Simulation summary

1. PtNd2BaO5 (P4/mbm): HSE06 (remark: 4f levels left out) calculated band gap 3.7 eV
2. ZrBr2 (P-3m1): PBE calculated band gap 0.0 eV
3. GaNiY6Ge (Immm): r2SCAN calculated band gap 0.0 eV
4. YNaRb2Cl6 (Fm-3m): evGW0 calculated band gap 8.3 eV
5. CdBa2O2S (R3m): HSE06 calculated band gap 3.5 eV
6. K2Rb2OF2 (Cmmm): HSE06 calculated band gap 2.2 eV
7. Ga7Dy2Ge5 (P1): PBEsol (remark: 4f levels left out) calculated band gap 0.0 eV
8. Bi2CuMnO6 (P21/c): r2SCAN calculated band gap 0.0 eV
9. LuSBr (Pmmn): HSE06 calculated band gap 3.8 eV
10. zinc-blende CdS: HSE06 calculated band gap 2.1 eV [experiment: band gap = 2.42 eV (sphalerite, 298 K)]
11. NiKPS4 (P42/mnm): r2SCAN+rVV10 calculated band gap 1.2 eV
12. GaLi2BSe4 (I-4): HSE06 calculated band gap 3.5 eV
13. MoCu3O6 (P-1): HSE06 calculated band gap 1.8 eV
14. VLi2N2 (Ibam): HSE06 calculated band gap 1.0 eV
15. VNa2KO4 (Cmcm): HSE06 calculated band gap 5.6 eV
16. BeSiN2 (Pmc21): HSE06 calculated band gap 5.6 eV